Within PBE, Cd$_{2}$SnGeO$_{6}$ (No. 146) (+1% biaxial strain parallel to (0001), zero out-of-plane strain) is found to have a CBM effective mass of 0.13 m_0.

Within PBE, hexagonal BaVSe3 (P63/mmc) is found to have a theoretical band-gap energy of 0.00 eV.

WRh3 (P63/mmc) (+2% biaxial strain in the (0001) plane) was studied in PBE, where its theoretical band-gap energy equals 0.00 eV.

YHgV3O8 (Cmc21) was studied in r2SCAN, where its net spin moment equals 0.00 μB/atom.